Task: estimate the r²SCAN+rVV10 result for ML MoTe<sub>2</sub>/Pt<sub>3</sub>Sn (111).
Answer: unrelaxed work of separation 1.12 J/m², spacing 2.73 Å, work function of the contact 5.26 eV and change of vacuum level on adding the sheet -0.945 eV